Calculated properties

According to r2SCAN, the (211) facet of Ru2NbTi (Fm-3m) has a vacuum work function of 3.85 eV. According to r2SCAN+rVV10, the (0001) surface of CuSiSe (P-3m1) has a vacuum work function of 3.78 eV. According to r2SCAN, the (100) facet of Al8Co2KSi (Cmmm) (nonmagnetic calculation) has a vacuum work function of 4.14 eV. According to r2SCAN, the (110) facet of Rh2Co3Fe3 (P4/mmm) has a vacuum work function of 4.79 eV. According to PBEsol, the (11-20) facet of MgSi9C9 (P3m1) has a vacuum work function of 5.10 eV. At the r2SCAN level, the (001) surface of BaAl2Ge2 (I4/mmm) shows a vacuum work function of 1.42 eV. According to r2SCAN, the (010) facet of FeSbTe (P21/c) has a vacuum work function of 4.61 eV. According to r2SCAN, the (001) surface of Zr5N4 (I4/m) has a vacuum work function of 2.65 eV. According to r2SCAN, the (10-10) surface of BaBeSi (P63/mmc) has a vacuum work function of 3.22 eV. According to r2SCAN, the (110) facet of Hf3Ge (P42/n) has a vacuum work function of 3.51 eV. At the r2SCAN+D4 level, the (01-12) facet of ZrLiTe2 (P-3m1) shows a vacuum work function of 3.87 eV. At the PBEsol level, the (107) facet of Cd2Zr (I4/mmm) shows a vacuum work function of 4.03 eV.